DFT results

crystal; symmetry; case; theory; strain energy [meV/atom]; avg. in-plane stress (+ = tension) [GPa]
LiBiPb2O6; R3; -1.5% biaxial strain in the (0001) plane; PET-MAD-S 1.6 (machine-learned potential); 3.703; -2.801
LaMnGa2; P4/mmm; +1.2% biaxial strain in the (001) plane; MACE-MPA-0 (machine-learned potential); 1.564; 1.042